When tetragonal AgGaS4Zn2 [I-42m, #121] is calculated with HSEsol, the electronic dielectric constant is 5.58, the frequency of the lowest Γ-point optical mode is 62 1/cm and the wavenumber of the highest vibrational mode at the Brillouin zone center with TO–LO splitting is 400 1/cm.
We ran r2SCANh on LiNb2O5 [P1] and found that its electronic dielectric constant is 6.20, its frequency of the lowest Γ-point optical mode is 129 1/cm and its wavenumber of the highest vibrational mode at the Brillouin zone center with TO–LO splitting is 875 1/cm.
When orthorhombic indium titanate (In2TiO5) [Pnma, #62] is calculated with r2SCANh, the electronic dielectric constant is 4.66, the frequency of the lowest Γ-point optical mode is 72 1/cm and the wavenumber of the highest vibrational mode at the Brillouin zone center with TO–LO splitting is 863 1/cm.
We ran HSE06 on orthorhombic La2O5Zr [Pnma, #62] and found that its electronic dielectric constant is 3.98, its frequency of the lowest Γ-point optical mode is 51 1/cm and its wavenumber of the highest vibrational mode at the Brillouin zone center with TO–LO splitting is 678 1/cm.
We ran HSEsol on tetragonal AgIn3Sb2Te2 [P-4m2, #115] and found that its electronic dielectric constant is 11.37, its frequency of the lowest Γ-point optical mode is 35 1/cm and its wavenumber of the highest vibrational mode at the Brillouin zone center with TO–LO splitting is 195 1/cm.
We ran r2SCAN on monoclinic Mg2S3Zn [Cc, #9] and found that its electronic dielectric constant is 4.25.
When monoclinic ordered Rb0.8Na0.2NbO3 [Pm, #6] is calculated with r2SCANh, the electronic dielectric constant is 4.41, the frequency of the lowest Γ-point optical mode is 20 1/cm and the wavenumber of the highest vibrational mode at the Brillouin zone center with TO–LO splitting is 901 1/cm.
When rhombohedral AgLaO2 [R-3m, #166] is calculated with r2SCANh, the electronic dielectric constant is 4.23, the frequency of the lowest Γ-point optical mode is 85 1/cm and the wavenumber of the highest vibrational mode at the Brillouin zone center with TO–LO splitting is 622 1/cm.
When K2Si2S5 [C2/c] is calculated with r2SCAN, the electronic dielectric constant is 3.63.
When rhombohedral AlPSZn [R3m, #160] is calculated with HSEsol, the electronic dielectric constant is 6.26, the frequency of the lowest Γ-point optical mode is 62 1/cm and the wavenumber of the highest vibrational mode at the Brillouin zone center with TO–LO splitting is 507 1/cm.
We ran HSE06, on the structure from r2SCAN on gadolinium aluminate perovskite and found that its electronic dielectric constant is 3.92.
We ran r2SCAN on trigonal LaO6SbZr [P312, #149] and found that its electronic dielectric constant is 3.89, its frequency of the lowest Γ-point optical mode is 96 1/cm, its wavenumber of the highest vibrational mode at the Brillouin zone center with TO–LO splitting is 690 1/cm and its average frequency ω_avg of the polar lattice vibrations is 151 1/cm.
We ran r2SCAN on Sr3MgTa2O9 [P-3m1] and found that its electronic dielectric constant is 4.02, its frequency of the lowest Γ-point optical mode is -13 1/cm and its wavenumber of the highest vibrational mode at the Brillouin zone center with TO–LO splitting is 879 1/cm.
We ran r2SCANh on BaZr2O5 [Pnma] and found that its electronic dielectric constant is 3.81, its frequency of the lowest Γ-point optical mode is 62 1/cm and its wavenumber of the highest vibrational mode at the Brillouin zone center with TO–LO splitting is 791 1/cm.
We ran r2SCAN on orthorhombic GaS6Y3 [Cmc2_1, #36] and found that its electronic dielectric constant is 5.94, its frequency of the lowest Γ-point optical mode is 83 1/cm, its wavenumber of the highest vibrational mode at the Brillouin zone center with TO–LO splitting is 386 1/cm and its average frequency ω_avg of the polar lattice vibrations is 196 1/cm.
We ran r2SCAN on monoclinic O9P3Sb [Cc, #9] and found that its electronic dielectric constant is 2.71, its frequency of the lowest Γ-point optical mode is 44 1/cm, its wavenumber of the highest vibrational mode at the Brillouin zone center with TO–LO splitting is 1328 1/cm and its average frequency ω_avg of the polar lattice vibrations is 109 1/cm.